Calculated properties

Formula	Symmetry	Method	Result
Cu₁₅O₁₆	P1̄	r²SCAN+U+rVV10	maximum on-site magnetic moment 0.63 Bohr magnetons; μ_0M_s 0.00 T; magnitude of the spin polarization at the Fermi level 0.00 %; FM stabilisation energy against the most favourable competing order -33 meV per magnetic atom
LiBa₄Ni	F4̄3m	DFT (r2SCAN)	maximum on-site magnetic moment 0.07 Bohr magnetons; μ_0M_s 0.03 T; magnitude of the spin polarization at the Fermi level 31 %
Ca₂UN₃	C2/m	DFT (r2SCAN)	maximum on-site magnetic moment 0.93 Bohr magnetons; μ_0M_s 0.00 T; FM stabilisation energy against the most favourable competing order -18 meV per magnetic atom
γ′-Fe₂Ni₂N	-	DFT (r2SCAN)	maximum on-site magnetic moment 2.62 Bohr magnetons; μ_0M_s 1.50 T; magnitude of the spin polarization at the Fermi level 58 %; FM stabilisation energy against the most favourable competing order 98 meV per magnetic atom